pristine Ru(0001), (cyclopentadienyl)tris(dimethylamido)hafnium adsorbed on a full inhibitor layer of aniline (bound by aniline → C6H6N* + ½ H2; 1.9 per nm²), 1.57 nm² cell by r²SCAN+rVV10 -> minimum H(molecule)–Ru(surface) distance 2.74 Å, vertical position of the precursor's Hf atom relative to the topmost non-hydrogen atom of the unperturbed layer, positive above 3.3 Å, Bader net charge of the adsorbate -0.03 e